| Compound | Symmetry | Case | Theory | Result |
|---|---|---|---|---|
| Mg2HgZnS4 | I-42m | element: Zn | r²SCAN, harmonic | square root of the one-axis MSD of zinc atoms at 298 K calculated with the r²SCAN functional 0.113 Å |
| Sc6SbSe5 | C2/m | - | r²SCAN | net magnetic moment μ 0.00 μ_B/atom |
| LiTl(CN)4 | P-43m | - | a calculation of effective masses (r²SCAN on HSE06's structure, without spin-orbit coupling) | energy of the lowest opposite-spin conduction state above the conduction band minimum 0.00 eV; energy of the next band above the CBM at the same k-point, relative to the CBM 0.41 eV; smallest energy separation to the next band among states near the valence band maximum 0.00 eV; hole effective mass in the lightest direction 5.74 m_e; hole effective mass in the heaviest direction 5.74 m_e; magnitude of the exchange splitting of the valence band edge 0.00 eV |
| Ti3Re | Fm-3m | - | r²SCAN | current spin polarization (I_maj − I_min)/(I_maj + I_min) 21 %; lowest Drude plasma frequency in any crystal direction 6.10 eV; plasma frequency maximized over polarization directions 6.10 eV; bulk resistivity times mean free path, ρ0λ 6.5 10⁻¹⁶ Ω m²; best-axis resistivity scaling figure of merit ρ0 × λ 6.5 10⁻¹⁶ Ω m²; ρ0λ along the worst transport axis 6.5 10⁻¹⁶ Ω m² |